Computed values

sodium ferrite (space group Fd-3m) by r2SCAN+U → D_calc 4.40 g/cc, energy relative to competing phases 28 meV atom⁻¹ [measured: NaFeO2 (phase not stated): density = 4.05 g/cm³]
Al2BaF8 (space group C2/m) by r2SCAN → D_calc 3.77 g/cc, energy relative to competing phases 19 meV atom⁻¹, cohesive energy (E_coh) 5.46 eV/atom
AlLaSr5Si5 (space group Amm2) by r2SCAN → D_calc 3.66 g/cc, energy relative to competing phases 35 meV atom⁻¹, cohesive energy (E_coh) 3.86 eV/atom, N(EF) 0.28 per eV per atom
LiCaPd2H6 (space group Fm-3m) by PBEsol → D_calc 4.80 g/cc, N(EF) 0.11 per eV per atom
Mo6NaSe2S6 (space group R-3), nonmagnetic calculation by r2SCAN → D_calc 5.44 g/cc, cohesive energy (E_coh) 4.66 eV/atom, N(EF) 0.712 per eV per atom
Bi3CdO5I (space group P21) by r2SCAN+D4 → D_calc 7.93 g/cc
Ca2LiNTe (space group P4/mmm) by r2SCAN → D_calc 3.74 g/cc, energy relative to competing phases 1 meV atom⁻¹, cohesive energy (E_coh) 3.83 eV/atom
CsBrF (space group P4/mmm) by r2SCAN → D_calc 4.14 g/cc, energy relative to competing phases 42 meV atom⁻¹, cohesive energy (E_coh) 2.89 eV/atom
SrPdS2 (space group P4/mbm) by r2SCAN → D_calc 5.06 g/cc, energy relative to competing phases 101 meV atom⁻¹
Sn5Sc6 (space group Ibam) by r2SCAN → D_calc 5.58 g/cc, energy relative to competing phases -6 meV atom⁻¹, cohesive energy (E_coh) 4.41 eV/atom, N(EF) 0.66 per eV per atom
Th9Cu2P2O16 (space group R-3m) by r2SCAN → D_calc 9.52 g/cc, energy relative to competing phases 30 meV atom⁻¹, cohesive energy (E_coh) 7.52 eV/atom
Bi4Re2O13 (space group P-1) by r2SCAN+rVV10 → D_calc 8.10 g/cc, energy relative to competing phases 2 meV atom⁻¹, cohesive energy (E_coh) 4.91 eV/atom
Zn2SbBF4 (space group Pna21) by r2SCAN+rVV10 → D_calc 4.01 g/cc, cohesive energy (E_coh) 4.02 eV/atom
ordered Cs0.2Rb0.4K0.4F (space group Immm) by r2SCAN+rVV10 → D_calc 3.70 g/cc, energy relative to competing phases 23 meV atom⁻¹, cohesive energy (E_coh) 3.79 eV/atom
VMo2P (space group I-42m) by r2SCAN → D_calc 8.16 g/cc, cohesive energy (E_coh) 5.34 eV/atom, N(EF) 0.478 per eV per atom
MgAl2Te2S2 (space group P-3m1) by r2SCAN → D_calc 3.50 g/cc, energy relative to competing phases 5 meV atom⁻¹, cohesive energy (E_coh) 3.82 eV/atom
vacancy-ordered double perovskite potassium hexabromopalladate(IV) by rev-vdW-DF2 → D_calc 4.13 g/cc, energy relative to competing phases -54 meV atom⁻¹
Al2YC2 (space group P63/mmc) by r2SCAN → D_calc 4.31 g/cc, energy relative to competing phases 26 meV atom⁻¹, cohesive energy (E_coh) 5.74 eV/atom, N(EF) 0.15 per eV per atom
Al5Au5Ba2 (space group Amm2) by r2SCAN → D_calc 9.00 g/cc, energy relative to competing phases -16 meV atom⁻¹, cohesive energy (E_coh) 3.95 eV/atom, N(EF) 0.31 per eV per atom
W2NbB4 (space group Immm) by PBE → D_calc 12.01 g/cc, energy relative to competing phases 4 meV atom⁻¹, cohesive energy (E_coh) 7.49 eV/atom, N(EF) 0.33 per eV per atom
chalcopyrite-type LiPN2 by r2SCAN → D_calc 2.95 g/cc, energy relative to competing phases -212 meV atom⁻¹, cohesive energy (E_coh) 4.60 eV/atom
lithium tetrafluoroborate (space group Cmcm) by r2SCAN → D_calc 2.59 g/cc, energy relative to competing phases -80 meV atom⁻¹, cohesive energy (E_coh) 5.06 eV/atom [measured: LiBF4 (P3121): density = 1.967 g/cm³]
Ni2CaSi2 (space group I4/mmm) by r2SCAN → D_calc 4.69 g/cc, energy relative to competing phases -44 meV atom⁻¹, cohesive energy (E_coh) 4.80 eV/atom, N(EF) 0.54 per eV per atom
CrCa2N3 (space group P-1) by r2SCAN+rVV10 → D_calc 3.59 g/cc, energy relative to competing phases -15 meV atom⁻¹, cohesive energy (E_coh) 4.97 eV/atom